low-density amorphous structure of InGaZnO₄ at 5.24 grams per cubic centimetre, In atom (bonded to 5 O; 3.53 Å from the defect) at an O vacancy holding one H (charge +1; as H on metal; the missing O was bonded to 1 In, 1 Ga and 1 Zn; nearest metals Zn at 1.8 Å, In at 2.0 Å, Ga at 2.8 Å, Zn at 3.0 Å and Zn at 3.3 Å) by r2SCAN meta-GGA (remark: such values missed their lab check, which had only other elements; a learned potential made the glass; the structure isn't a minimum in HSE06) -> C_Q(¹¹⁵In) -137 MHz, ηQ 0.82